cubic ordered Mg0.125Zn0.875Se in F-43m, No. 216, Bi-for-Se substitution, ordered alloy, 16e, Zn×4 at 2.47 Å on average by DD-RSH-CAM -> d_min(Bi–Zn), q = 0 2.62 angstrom, displacement of Bi from the lattice site in charge state 0 0.10 angstrom, d_min(Bi–Zn), q = -1 2.57 angstrom, displacement of Bi from the lattice site in charge state -1 0.01 angstrom